Calculations on Ir2Pt7B (R3m) with r2SCANh yield a magnetic moment of 0.38 μB per atom.

With DFT (r2SCAN), we obtain for CaAu (Pm-3m) a magnetic moment of 0.00 μB per atom.

With DFT (r2SCAN), we obtain for MgPdBi (F-43m) a magnetic moment of 0.00 μB per atom.

Calculations on NH4SbS2 (C2/c) with r2SCAN+rVV10 yield a magnetic moment of 0.00 μB per atom.

With r2SCAN+rVV10, we obtain for BaPbS2 (Pm) a magnetic moment of 0.00 μB per atom.

With DFT (r2SCAN), we obtain for MgAuGa (F-43m) a magnetic moment of 0.00 μB per atom.

With DFT (r2SCAN), we obtain for CdTl2Sb (P4/nmm) a magnetic moment of 0.00 μB per atom.

Calculations on Li2HfH4 (R-3m) with DFT (r2SCAN) yield a magnetic moment of 0.00 μB per atom.

With DFT (r2SCAN), we obtain for antiperovskite Ni3InN a magnetic moment of 0.00 μB per atom.

With DFT (r2SCAN), we obtain for Pd3Hg2S2 (R-3m) a magnetic moment of 0.00 μB per atom.

With DFT (r2SCAN), we obtain for SnNbSe2 (P63/mmc) a magnetic moment of 0.00 μB per atom.

With r2SCAN+U, we obtain for Sr2BiCoO6 (P-1) a magnetic moment of 0.00 μB per atom.

With DFT (r2SCAN), we obtain for Sr2CaNbSb3O (Pnma) a magnetic moment of 0.00 μB per atom.

With DFT (r2SCAN), we obtain for ScTc (Pm-3m) (remark: the magnetic order is undecided) a magnetic moment of 0.50 μB per atom.

Calculations on LaRuGe (P4/nmm) with r2SCAN+rVV10 yield a magnetic moment of 0.00 μB per atom.

With DFT (r2SCAN), we obtain for Mg6PdCd2 (P-62m) a magnetic moment of 0.00 μB per atom.

With DFT (r2SCAN), we obtain for iron arsenic sulfide (FeAsS) (P21) a magnetic moment of 0.00 μB per atom.

With DFT (r2SCAN), we obtain for Ca2MgAl3 (P63/mmc) a magnetic moment of 0.00 μB per atom.

Calculations on elpasolite K2NaCrF6 with r2SCAN+U (remark: the magnetic order is undecided) yield a magnetic moment of 0.30 μB per atom.

Calculations on WOsBe (Ima2) with DFT (r2SCAN) yield a magnetic moment of 0.00 μB per atom.

Calculations on Lu3GaO6 (Cmc21) with DFT (r2SCAN) yield a magnetic moment of 0.00 μB per atom.

Calculations on Ca7Hg5O6Br12 (P21/m) with r2SCAN+rVV10 yield a magnetic moment of 0.00 μB per atom.

Calculations on bismuth tantalate (BiTaO4) (I41/a) with DFT (r2SCAN) yield a magnetic moment of 0.00 μB per atom.

With r2SCAN+rVV10, we obtain for PdOsAs2Se2 (P21) a magnetic moment of 0.00 μB per atom.

With r2SCAN+rVV10, we obtain for RaSrSb (Pnma) a magnetic moment of 0.33 μB per atom.

Calculations on CsAu2Zn2 (I4/mmm) with r2SCAN+rVV10 yield a magnetic moment of 0.00 μB per atom.

With DFT (r2SCAN), we obtain for Zr2PH2 (P-3m1) a magnetic moment of 0.00 μB per atom.

Calculations on Na4RhH4 (I4/m) with r2SCAN+rVV10 yield a magnetic moment of 0.00 μB per atom.

With r2SCAN+rVV10, we obtain for AuCrSeS (R3m) a magnetic moment of 0.00 μB per atom.

With r2SCAN+rVV10, we obtain for Li2CdI4 (I-42m) a magnetic moment of 0.00 μB per atom.

Calculations on ScAuZn2 (F-43m) with DFT (PBEsol) yield a magnetic moment of 0.00 μB per atom.

Calculations on NaCa2Pt2 (Immm) with DFT (r2SCAN) yield a magnetic moment of 0.00 μB per atom.